## As<sub>4</sub>S<sub>4</sub>SiSn<sub>3</sub> in P1
HSE06+D3 results
remark: doubtful: the cell and its end members may not have kept one structure
E<sub>mix</sub> (ref. SiAsS and SnAsS, both P-1): 6.905 meV/atom